{"compound": "trigonal Hf₃KTe₆", "space_group": "P3̄m1", "method": "r2SCAN", "plasma energy along the a direction [eV]": 2.90, "intraband plasma frequency for b-axis polarisation [eV]": 2.90, "ħω_p,c [eV]": 0.26}